- Mg-doped Σ19(331)[11̄0] symmetric tilt GB of fcc Cu, Γ = 1/1.11 atoms/nm²: DFT-PBEsol (remark: only its sign in r2SCAN was checked against measurements) free-surface minus interface segregation energy per solute atom (Rice-Wang, negative = embrittling), with the most stable site on either fracture surface -0.46 eV
- Hf at the coincidence-site-lattice (CSL) interface of Cu(111) and trigonal Ta₂N(0001) with Ta termination, interfacial solute density of one atom per 0.72 nm², 13:9 surface cells in coincidence at 13.9°, Ta₂N side strained by -1.2% and -1.2%: DFT-PBEsol (remark: the same calculation in r2SCAN missed its lab check; an idealized interface, with no sites tried inside the Ta2N; the conductor would break within itself first) Rice-Wang change in work of separation per solute atom, solute on the Ta₂N fracture surface (negative if embrittling) 0.73 eV
- V at the Σ5 symmetric tilt grain boundary with [001] tilt axis and (210) GB plane in bcc Mo, Γ = 1/0.89 atoms/nm²: DFT (r2SCAN) (remark: only its sign was checked against measurements; the fracture surfaces are metastable) free-surface minus interface segregation energy per solute atom (Rice-Wang, negative = embrittling), with the most stable site on either fracture surface -0.07 eV, solute-induced change in work of separation, with the solute at its most stable site on either fracture surface -0.01 J/m2
- interstitial O at the coincidence interface of Si-terminated CoSi2(111) with N-terminated WC-type TaN(0001), one solute atom per 0.86 nm², matched at 7:12 surface cells, rotated by 10.9°, TaN strained by -2.2% and -2.2%: RPBE (remark: the same calculation in r2SCAN missed its lab check; an idealized interface, with no sites tried inside the TaN; a lower structure may exist; the clean interface may be only metastable; the fracture surfaces are metastable; a lower, rearranged form isn't counted; the conductor would break within itself first) Rice-Wang change in work of separation per solute atom, solute on the CoSi₂ fracture surface (negative if embrittling) -0.11 eV